Computed values

We ran GGA-PBEsol on a neutral S-site vacancy (V_{S}) (next to 2 Sn and 1 W) in a sheet of SnW2TaS8 (cell size N_atoms = 36) and found that its out-of-plane distance between the outermost atoms is 3.222 Å, its avg. 1NN radial relaxation around the defect (+ outward, − inward) is 0.235 Å and its maximum host-atom displacement is 0.697 Å.